vapor-phase Ru(CO)₂(PH₃) splitting into neutral Ru(CO)₂ and PH₃ fragments | ωB97M-V//ωB97X-D3(BJ) (remark: not checked against measurements) | ΔE_diss(0 K) 1.34 eV
bare W(110), MoF6 adsorbed on a full inhibitor layer of butanethiol (bound by BuSH → C4H9* + S* + ½ H2; 2.7 per nm²), 1.48 nm² cell | transition-state theory on r2SCAN+rVV10 (remark: not checked against measurements; the inhibitors move aside, over an unknown barrier; with estimated vibrations) | Arrhenius activation energy E_a,des for desorption of the intact molecule, T = 400 °C 2.18 eV | log10 of the pre-exponential for desorption of the adsorbed molecule without reaction, in s⁻¹, at 400 °C 16.6 | log10 of the rate coefficient for molecular desorption in s⁻¹ at 250 °C -4.5 | log10 of the rate coefficient for molecular desorption in s⁻¹ at 400 °C 0.3 | log10 of the rate coefficient for molecular desorption in s⁻¹ at 550 °C 3.2
SiOCH model surface of methylated a-SiO₂ (2.8 Si-CH₃/nm², 1.4 OH/nm²), TiCl4 adsorbed, in-plane cell area 1.45 nm² | r2SCAN+rVV10 (remark: not checked against measurements; one patch of a glass that a learned potential made; the slab may have a lower form) | molecular adsorption energy, E(surface + molecule) − E(surface) − E(molecule) -0.58 eV
the gas-phase dissociative electron attachment e⁻ + 1,3,5-C6H3F3 → C6H3F2 (SMILES Fc1c[c]cc(F)c1) + F⁻, parent molecule: 1,3,5-trifluorobenzene | CCSD(T)//ωB97X-D3(BJ) (remark: not checked against measurements) | 0 K thermochemical limit for the reaction 2.03 eV
In-Ga-Zn oxide (amorphous, 2:2:1 metal atomic ratio), O atom (bonded to 1 In and 2 Ga at 1.88 to 2.16 Å), sample 8, generated by quenching, no defect introduced | LAK on r2SCAN geometries (remark: such values missed their lab check; a learned potential made the glass) | ¹⁷O C_Q 4.41 MHz
WAl5 (P6322), (10-11) surface, outer planes as cut: W/Al/Al/Al at depths of 0.0/0.3/0.6/1.0 Å | optB88-vdW//rev-vdW-DF2 (remark: not checked against measurements) | work function φ 4.36 eV
amorphous InGaZnO4 of low density (5.24 g/cm³), In atom (bonded to 5 O; to 6 O without the defect; 3.81 Å from the defect) at interstitial H (charge -1; as H on metal; nearest metals Ga at 1.6 Å, Zn at 2.4 Å, Zn at 2.4 Å, Zn at 2.8 Å and In at 3.0 Å) | r²SCAN (remark: such values missed their lab check, which had only other elements; a learned potential made the glass; usually not the lowest form at this charge) | QCC C_Q for In-115 156 MHz | quadrupolar asymmetry parameter η_Q 0.53
2H-WS2 (P63/mmc) with Ta on 4.17% of the W sites (7.7×10²⁰ cm⁻³), bulk layered crystal, periodic array of neutral dopants, at the undoped r2SCAN+rVV10 lattice, no spin-orbit coupling | HSE06 on r2SCAN+rVV10 geometries (remark: this method missed its lab check) | free-hole optical mass m_opt 0.731 m₀ | intraband plasma frequency 1.20 eV